Simulation summary

According to r²SCAN, Ni₂Mn in Cmcm has an interband ε2 at 0.5 eV of 31, an interband ε2 at 0.75 eV of 25, an interband ε2 at 1 eV of 27, an interband ε2 at 1.25 eV of 26, an interband ε2 at 1.5 eV of 24 and an interband ε2 at 2 eV of 21.
At the r2SCAN+rVV10 level, NbWS4 in Pm shows an interband ε2 at 0.5 eV of 21, an interband ε2 at 0.75 eV of 10, an interband ε2 at 1 eV of 1.7, an interband ε2 at 1.25 eV of 0.61, an interband ε2 at 1.5 eV of 0.32 and an interband ε2 at 2 eV of 0.58.
At the r²SCAN level, SnIn₂Ag₅ in I4/mmm shows an interband ε2 at 3 eV of 6.9 and an interband ε2 at 5 eV of 2.8.
According to r²SCAN, HfAuGa in P-6m2 has an interband ε2 at 3 eV of 15 and an interband ε2 at 5 eV of 10.
At the r²SCAN level, VTiN₂ in P4/mmm shows an interband ε2 at 3 eV of 5.7 and an interband ε2 at 5 eV of 8.3.
According to r²SCAN, Ga₂ZnAuLa in I4̄m2 has an interband ε2 at 3 eV of 11 and an interband ε2 at 5 eV of 8.7.
According to r²SCAN, Zn₇AuPt₂ in P3m1 has an interband ε2 at 3 eV of 8.5 and an interband ε2 at 5 eV of 4.5.
At the r²SCAN level, IrV₂C in R3m shows an interband ε2 at 3 eV of 17 and an interband ε2 at 5 eV of 12.
At the r²SCAN level, Y2ScAlC in P4/mmm shows an interband ε2 at 0.5 eV of 25, an interband ε2 at 0.75 eV of 19, an interband ε2 at 1 eV of 16, an interband ε2 at 1.25 eV of 14, an interband ε2 at 1.5 eV of 13 and an interband ε2 at 2 eV of 20.
According to r2SCAN+rVV10, AuTa2Se6 in C2/m has an interband ε2 at 3 eV of 7.5 and an interband ε2 at 5 eV of 13.
According to r²SCAN, ordered BaAu₂In₁.₅Ga₀.₅ in P4̄m2 has an interband ε2 at 0.5 eV of 78, an interband ε2 at 0.75 eV of 39, an interband ε2 at 1 eV of 33, an interband ε2 at 1.25 eV of 26, an interband ε2 at 1.5 eV of 27 and an interband ε2 at 2 eV of 16.
According to r²SCAN, Zn₉Ni₃La in C2/m has an interband ε2 at 0.5 eV of 132, an interband ε2 at 0.75 eV of 65, an interband ε2 at 1 eV of 36, an interband ε2 at 1.25 eV of 25, an interband ε2 at 1.5 eV of 21 and an interband ε2 at 2 eV of 19.
At the r²SCAN level, Al₃AgZr₂ in R3̄m shows an interband ε2 at 0.5 eV of 52, an interband ε2 at 0.75 eV of 39, an interband ε2 at 1 eV of 30, an interband ε2 at 1.25 eV of 27, an interband ε2 at 1.5 eV of 22 and an interband ε2 at 2 eV of 18.
According to r²SCAN, Al₉Ir₃Sr₂ in Cmcm has an interband ε2 at 3 eV of 18 and an interband ε2 at 5 eV of 8.9.
According to r²SCAN, CaPdCd in Pnma has an interband ε2 at 3 eV of 7.1 and an interband ε2 at 5 eV of 3.1.
According to r²SCAN, Ir₃Ge₇ in Im3̄m has an interband ε2 at 3 eV of 24 and an interband ε2 at 5 eV of 13.